With r2SCAN+U+rVV10 shifted to the HSE06 gap, we obtain for CsAgMoCl₆ (space group No. 149) a refractive index at 589 nm (across c) of 1.89 and a refractive index at 589 nm (along c) of 1.81.
Calculations on CaCu₂F₈ (space group No. 97) with r2SCAN yield an electrons per atom (filled shells, Cu 3d) of 8.8, a band centre from the valence band top (filled shells, Cu 3d) of -2.08 eV, an electrons per atom (filled shells, F 2p) of 5.6 and a band centre from the valence band top (filled shells, F 2p) of -2.09 eV.
Calculations on WMnP (space group P21/m) with r2SCAN yield a states at the Fermi level per eV per atom of its element (W 5d) of 0.84, a states at the Fermi level per eV per atom of its element (Mn 3d) of 0.76 and a states at the Fermi level per eV per atom of its element (P 3p) of 0.093.
With r2SCAN+rVV10, we obtain for the Mössbauer signal from 121Sb nuclei in Sr₂ScAg₃Sb₄ (space group No. 115) a mean isomer shift against InSb of -0.04 mm/s.
Calculations on Hf₃Zr₃FeAl₂ (space group No. 189) with r2SCAN yield a mean Bader basin volume (Hf) of 18.5 Å³, a mean Bader basin volume (Zr) of 18.0 Å³, a mean Bader basin volume (Fe) of 21.2 Å³ and a mean Bader basin volume (Al) of 24.4 Å³.
With r2SCAN, we obtain for Sc₄TaIr₅ (space group No. 123) a wavelength (dip in reflectance) of 410 nm and a reflectance (dip in reflectance) of 35 %.
Calculations on Mn4FeC2 (space group C2) with r2SCAN yield a field gradient Vzz (Fe) of -2.42 ×10²¹ V/m² and a field gradient's asymmetry (Fe) of 0.92.
With r2SCAN+rVV10, we obtain for Na₃SrEu₂Sb₂As (space group No. 38) a field gradient Vzz (Sr) of 4.40 ×10²¹ V/m², a field gradient's asymmetry (Sr) of 0.28, a quadrupole coupling size (Sr) of 32.5 MHz, a highest NQR line (Sr) of 5.38 MHz, a field gradient Vzz (Eu) of 8.63 ×10²¹ V/m² and a field gradient's asymmetry (Eu) of 0.09.